Calculated properties

The removal of one surface atom as SiF2(g) on Si(110), with one H on each top Si atom, after replacing 7.2 H per nm² by F (1.25 nm² cell) was studied in HSE06//r2SCAN+rVV10 (remark: not checked against measurements; an upper bound), where its E_removal (easiest site found, any ligands from the surface) equals 3.38 eV.